When the reaction O-AlMe(OiPr)* → O-AlMe(OH)* + MeCH=CH2 (alkene elimination; following O-H* + AlMe2(OiPr) → O-AlMe(OiPr)* + CH4; the grafted Al is bonded to one O and one OH of the surface) on α-cristobalite SiO2(101) terminated by 4.9 non-geminal single silanol groups per nm² (1.63 nm² cell) is calculated with r²SCAN+rVV10, the zero-point correction to the activation barrier is -0.17 eV and the zero-point correction to the reaction energy (to the separated products) is -0.14 eV.
When the reaction SiH2Cl2(g) → SiH2Cl* + Cl* (dissociative adsorption) at the two atoms of one dimer (bare Si and bare Si) on otherwise Cl-covered Si(001) with a (2×1) reconstruction (2.36 nm² cell) is calculated with r²SCAN+rVV10, the zero-point correction to the activation barrier (from the adsorbed state) is -0.02 eV, the zero-point correction to the transition-state energy (relative to the separated reactants) is 0.00 eV, the zero-point correction to the adsorption energy before reaction is 0.02 eV and the zero-point correction to the reaction energy (from the separated reactants to the product) is 0.04 eV.